Calculations on the band of the symmetric Si-C stretch of CH3 bonded to Si (mixed with the motion of the slab's own bonds; one mode per cell) at the reacting site after the step O-H* + SiMe3(OEt) → O-SiMe3* + EtOH on amorphous SiO2 surface model (OH coverage = 4.1 nm⁻²) (cell covering 1.5 square nanometres) with PBEsol (remark: not checked against measurements; one small patch, and a learned potential made the glass; the product may have lower forms; less sure, as it couples to atoms that were held) yield an infrared intensity per cell for polarization perpendicular to the surface of 5.2 km/mol.

Calculations on the band of the symmetric N-H stretch of NH2 bonded to Si (2 modes per cell) at the reacting site after the step N-H* + HfCl4 → N-HfCl3* + HCl on Si(100)-(2×1), with one NH2 and one H on each dimer, and every NH2 on the same side of the row (1.2 nm² cell) with PBEsol (remark: not checked against measurements; the product may have lower forms; rough, from few k-points) yield an integrated IR absorption intensity per cell, summed over both in-plane polarisations of 39 km/mol.